Computed values

CsNaTiO3 (Cmcm), antisite Cs on the Na sublattice | hybrid DFT (HSE06) | transition level above valence band (+1/0): 0.59 eV | transition level below conduction band (+1/0): 4.57 eV
baddeleyite-type hafnia, vacancy on the Hf sublattice | hybrid DFT (HSE06) (remark: the host may rearrange around v_Hf(-1); v_Hf(-4) may not be converged) | transition level above valence band (-1/-4): 2.08 eV | transition level below conduction band (-1/-4): 3.61 eV
stannite copper cadmium germanium selenide (I-42m), H interstitial | hybrid DFT (HSE06) | transition level above valence band (+1/0): 0.85 eV | transition level below conduction band (+1/0): 0.00 eV
CaF2 (Fm-3m), O on F's site next to a vacancy of Ca | hybrid DFT (HSE06) (remark: O_F–v_Ca(+1) can rearrange into a lower defect; the host may rearrange around O_F–v_Ca(+1); the host may rearrange around O_F–v_Ca(-1); O_F–v_Ca can rearrange into a lower defect) | transition level above valence band (+1/-1): 2.35 eV | transition level below conduction band (+1/-1): 7.10 eV
Sr2TbAlSe5 (Cmc21), Tb vacancy | r2SCAN+rVV10 with HSE06 band edges (remark: further charges may be stable; 4f levels left out) | transition level above valence band (+3/+2): 0.23 eV | transition level below conduction band (+3/+2): 2.23 eV | transition level above valence band (+2/+1): 0.23 eV | transition level below conduction band (+2/+1): 2.23 eV | transition level above valence band (+1/-2): 0.94 eV | transition level below conduction band (+1/-2): 1.52 eV
InAlSb2 (I-42d), O on Sb's site | hybrid DFT (HSE06) | transition level above valence band (+1/-1): 0.64 eV | transition level below conduction band (+1/-1): 0.69 eV
Ca3Zn3Te2O12 (Ia-3d), antisite Zn on the Te sublattice | hybrid DFT (HSE06) | transition level above valence band (-1/-2): 1.89 eV | transition level below conduction band (-1/-2): 2.34 eV | transition level above valence band (-2/-3): 3.04 eV | transition level below conduction band (-2/-3): 1.20 eV | transition level above valence band (-3/-4): 3.59 eV | transition level below conduction band (-3/-4): 0.65 eV
Ba3SiO5 (I4/mcm), As on Si's site | hybrid DFT (HSE06) | transition level above valence band (+1/-1): 3.06 eV | transition level below conduction band (+1/-1): 1.96 eV
α-PbO2-type germania (Pbcn), Si incorporated on the Ge sublattice | r2SCAN with HSE06 band edges | transition level above valence band (+1/0): 0.79 eV | transition level below conduction band (+1/0): 3.19 eV
bixbyite yttria, Hf incorporated on the Y sublattice paired with the O self-interstitial | PBE0 | transition level above valence band (+2/+1): 0.79 eV | transition level above valence band (+1/-1): 2.23 eV | transition level above valence band (-1/-2): 5.98 eV
ordered ZnTe0.75Se0.25 (P-43m), vacancy on the Te sublattice | r2SCAN+rVV10 with HSE06 band edges | transition level above valence band (+2/0): 0.90 eV | transition level below conduction band (+2/0): 1.19 eV | transition level above valence band (0/-2): 1.53 eV | transition level below conduction band (0/-2): 0.56 eV
2H-molybdenum disulphide, Sc incorporated on the Mo sublattice | hybrid DFT (HSE06) (remark: further charges may be stable) | transition level above valence band (0/-1): 0.11 eV | transition level below conduction band (0/-1): 1.34 eV | transition level above valence band (-1/-2): 0.96 eV | transition level below conduction band (-1/-2): 0.49 eV